Computed values

Calculations on a free-standing rock-salt (Fm-3m) MgO(210) slab with 11 cation layers (bare) with r²SCAN+rVV10 (remark: not checked against measurements) yield an average cation Bader charge in cation layer 1 from the surface (averaged over both surfaces) of 1.67 e, an average cation Bader charge in cation layer 2 from the surface (averaged over both surfaces) of 1.66 e, an average cation Bader charge in cation layer 3 from the surface (averaged over both surfaces) of 1.67 e, an average cation Bader charge in cation layer 4 from the surface (averaged over both surfaces) of 1.67 e, an average cation Bader charge in cation layer 5 from the surface (averaged over both surfaces) of 1.67 e and an average cation Bader charge in cation layer 6 from the surface (averaged over both surfaces) of 1.67 e.
With r²SCAN+rVV10, we obtain for a slab model of the orthorhombic Pbcn HfO2 (111) surface (free-standing, 5 cation layers) (indexed on a 4.9 × 5.7 × 5.2 Å cell, with 2 H2O taken up on each face per 48 Å² cell) (remark: not checked against measurements) an average cation Bader charge in cation layer 1 from the surface (averaged over both surfaces) of 2.65 e, an average cation Bader charge in cation layer 2 from the surface (averaged over both surfaces) of 2.67 e and an average cation Bader charge in cation layer 3 from the surface (averaged over both surfaces) of 2.67 e.